Calculated properties

We ran HSE06 ΔSCF on r²SCAN geometries on Na on Zn's site next to a vacancy of S in zinc-blende ZnS (space group F-43m) (charge +1, atom: S with 3 Zn at 2.28 to 2.30 Å and 1 Na at 2.63 Å, 2.6 Å from the defect) (remark: such values missed their lab check, which had only other elements) and found that its S 2p core-level shift (CLS) referenced to the ideal bulk crystal is -0.30 eV.